rhombohedral Cu2 Si1 Sr1 in R3̄m, #166; DFT-r2SCAN; bulk modulus B 70 GPa
cubic Cs1 F6 Hg2 in Fm3̄m, #225; DFT-r2SCAN; bulk modulus B 67 GPa
Tl2Sn2S3 in C2/c; r²SCAN+rVV10; bulk modulus B 24 GPa
triclinic As2 Au1 Pt9 Se6 in P1, #1; DFT-PBEsol; bulk modulus B 152 GPa
triclinic Mg1 O7 Pd3 in P1̄, #2; DFT-r2SCAN; bulk modulus B 178 GPa
trigonal Br1 F1 N1 Y2 in P3̄m1, #164; r²SCAN+D4; bulk modulus B 57 GPa
triclinic Mg1 N17 Sc4 Ti11 in P1, #1; DFT-r2SCAN; bulk modulus B 246 GPa
CaZnNI in Pbca; r²SCAN+rVV10; bulk modulus B 43 GPa